First-principles data

* LiCuZnAl2Se2S3 in C222_1: r2SCAN density 3.62 g/cm³, energy above competing phases 59 meV/atom, cohesive energy 3.85 eV/atom